Computed values

Calculations on the gas-phase dissociative ionization e⁻ + RuCp(CO)2 → RuCp(CO)⁺ + CO + 2 e⁻ with ωB97M-V//ωB97X-D3(BJ) (remark: not checked against measurements; far from the other functionals) yield a thermochemical onset at 0 K of 8.51 eV.
Calculations on TaN [P-6m2] (WC-type structure, in compression along [0001], other stresses relaxed) with DFT-r2SCAN yield a dilatation ΔV/V0 at an applied compressive strain of 12% of -7.4 %, a dilatation ΔV/V0 at an applied compressive strain of 14% of -8.4 %, a dilatation ΔV/V0 at an applied compressive strain of 16% of -9.6 %, a dilatation ΔV/V0 at an applied compressive strain of 18% of -10.4 % and a dilatation ΔV/V0 at an applied compressive strain of 20% of -11.4 %.
Calculations on a Si atom (bonded to 4 O at 1.60 to 1.64 Å; 5.1 Å into the amorphous SiO2 from the interface) in a stack of SiO₂-covered Si₃N₄ (model 2) with PBEsol ΔSCF on HSE06 geometries (remark: atoms' shifts narrowly missed their lab check; one small model of the interface; the frozen core made Si's shifts 12% too large in test molecules; includes this model's interface dipole) yield a Si 2p BE shift (reference: mean peak position inside the amorphous Si₃N₄ film) of 1.64 eV, an initial-state contribution to the Si 2p core-level shift relative to the mean line inside the amorphous Si₃N₄ of 0.67 eV and a final-state (relaxation) component of the Si 2p chemical shift referenced to the mean peak position inside the amorphous Si₃N₄ of 0.97 eV.
Calculations on the formation of PtHCl₃(CO)₂ from PtCl₂(CO)₂ and HCl by gas-phase oxidative addition with PBE0-D3(BJ)//ωB97X-D3(BJ) (remark: the same calculation in ωB97M-V missed its lab check on transition metals' reaction enthalpies) yield a molar reaction enthalpy ΔrH at T = 298 K of 120.9 kJ/mol.
With PBE0-D3(BJ)//ωB97X-D3(BJ), we obtain for the gas-phase dissociation In(Me-amd) → In + Me-amd (Me-amd: N,N'-dimethylacetamidinato) (remark: not checked against measurements) an energy required to break the bond at T = 0 K of 3.13 eV.
Calculations on an adlayer of I* on ScSi(010) (Sc/Si termination, c < a < b) (1.16 nm² cell) with r2SCAN+rVV10//rev-vdW-DF2 (remark: not checked against measurements; the program warned about an electronic state) yield a ΔEf per adsorbate at 0.9 nm^-2 vs. I2(g), mean of -2.95 eV, a ΔEf per adsorbate at 1.7 nm^-2 vs. I2(g), mean of -2.90 eV, a ΔEf per adsorbate at 2.6 nm^-2 vs. I2(g), mean of -2.84 eV, a ΔEf per adsorbate at 3.4 nm^-2 vs. I2(g), mean of -2.81 eV, a ΔEf per adsorbate at 4.3 nm^-2 vs. I2(g), mean of -2.70 eV and a ΔEf per adsorbate at 5.2 nm^-2 vs. I2(g), mean of -2.61 eV.
Calculations on the reaction PtI₄(g) + e⁻ → PtI₃⁻(g) + I(g) with PBE0-D3(BJ)//ωB97X-D3(BJ) (remark: not checked against measurements) yield a thermochemical onset at 0 K of -2.51 eV.
With r2SCAN+rVV10 on rescaled r2SCAN geometries, we obtain for O trapped at a vacancy of Al in Al3Sc [Pm-3m] (O next to 3 Al and 2 Sc, including the vacancy's formation, O taken from H2O with release of H2, removed Al referred to the pure element) (remark: not checked against measurements) a solution energy E_sol excluding zero-point energy of 0.55 eV and a zero-point-corrected dissolution energy (zero-point term from r²SCAN) of 0.32 eV.
With optB86b-vdW on r2SCAN geometries, we obtain for cobalt impurity atoms dissolved in VN [P6̄m2, No. 187] (rich limits set by the pure elements or spontaneous vacancies, ignoring other compounds) (remark: the same calculation in r2SCAN missed its lab check; this route is in doubt) an activation energy for N-vacancy-mediated diffusion at equilibrium under V-rich conditions, referenced to the most stable site of 4.73 eV and an equilibrium Ea for N-vacancy-assisted diffusion from the ground-state site, N-rich of 12.93 eV.
Calculations on the recoil ejection of GeCl from the surface of (100)-oriented Ge slab with a 2×1 reconstruction and every dimer atom singly terminated by Cl (kick along the outward normal to the group GeCl as a whole, which has 3 Ge-Ge bonds to the surface and whose Ge lies 2.03 Å below the highest atom, 1.28 nm² cell at 0 K) with DFT-r2SCAN (remark: this method missed its lab check on differences between elements' cohesive energies) yield an energy required to fully detach neutral GeCl without re-optimisation of either fragment of 4.82 eV.
Calculations on Mo(HCl)(NH2)Cl2 adsorbed on Mo/N-terminated β-Mo2N(001) with rev-vdW-DF2 (remark: some starts fell apart, so it may be short-lived) yield a shortest molybdenum-molybdenum bond from adsorbate to surface of 2.31 Å, a smallest bond length between Cl of the adsorbate and Mo of the surface of 2.46 Å, a smallest bond length between N of the adsorbate and Mo of the surface of 2.13 Å, a longest Mo-Cl bond length in the adsorbate of 2.79 Å, a chlorine–hydrogen bond length in the adsorbate of 1.31 Å and a molybdenum–nitrogen bond length in the adsorbate of 2.11 Å.
Calculations on an O vacancy near the interface of amorphous ZrO2 on amorphous SiO2 (0.3 Å into the amorphous ZrO2 from interface 1, total charge 0, reaction: the O vacancy + H2 → 2 H on its cations) with r2SCAN+rVV10 (remark: one path at one site in one model; the H2 is bound to the site; may include a change elsewhere in the stack; the reactants have a lower arrangement; not checked against measurements) yield a ΔEIS vs. neutral site + H₂(g) of 0.35 eV.
Calculations on gaseous Zr(NMe2)2(OH) (name: bis(dimethylamido)(hydroxo)zirconium) with ωB97M-V//ωB97X-D3(BJ) yield a Zr 4d component of the MO hosting the attached electron after geometry relaxation of the anion of 46 %, a Zr 5s component of the MO hosting the attached electron after geometry relaxation of the anion of 40 %, a fraction of the relaxed anion's excess-electron orbital outside the occupied free-atom shells of 8 % and an RMS orbital radius of the additional electron in the relaxed negative ion of 2.5 Å.
With DFT-r2SCAN, we obtain for the complex formed by gallium on the zinc site and an oxygen interstitial in InGaZnO₄ [P2/m, No. 10] (Ga and Zn ordered in rows, charge -1, C1 symmetry, atom: the defect's O, with 2 Ga and 1 Zn as neighbours) (remark: further local modes may be missing) a largest wavenumber from the one-atom partial Hessian (rest of the lattice frozen) of 842 cm^-1, a middle principal Einstein frequency of the atom with the rest of the lattice held fixed of 566 cm^-1 and a ν̃_E (softest axis, all other atoms fixed) of 231 cm^-1.
Calculations on the etch step (*Si)3Si(OH) + HF(g) → (*Si)3SiF + H2O(g) (HF replacing OH) on Si(111), with one OH on each top Si atom (1.15 nm² cell) with ωB97M-V//r2SCAN+rVV10 (remark: not checked against measurements) yield an E_ads of the reactant prior to reaction (more negative = stronger binding) of -0.69 eV, an energy change of reaction, separated reactants to products after desorption of -0.29 eV, a reaction energy before product desorption, relative to the separated reactants of -0.60 eV and a ΔE_des of the gaseous product of 0.31 eV.
Calculations on Ru in place of one Si atom 4.6 Å below the Si-terminated NiSi2(111) surface (Ru relaxes off the site) with rev-vdW-DF2 (remark: this method missed its lab check on pure metals) yield a reaction energy ΔE for host + Ru(s) → Ru-substituted host + Si(s) of 0.22 eV.